DFT results

According to DFT (PBEsol), HfZrN2 [P-3m1] has a D(E) averaged from about 0.4 eV below to about 0.4 eV above EF of 0.308 states/eV per atom.
According to DFT (PBE), the point defect Fe_{Co} in C15 TaCo2 (1 in 16) has a D(E) averaged from about 0.4 eV below to about 0.4 eV above EF of 1.405 states/eV per atom, a spin polarization around the Fermi energy of -14.58 % and a maximum spin magnetic moment on a single atom of 1.717 Bohr magnetons.
According to DFT-LDA, Ti3Ag [Imm2] has a D(E) averaged from about 0.4 eV below to about 0.4 eV above EF of 1.415 states/eV per atom.
At the DFT (r2SCAN) level, Ni2In3 [P-3m1] shows a D(E) averaged from about 0.4 eV below to about 0.4 eV above EF of 0.342 states/eV per atom.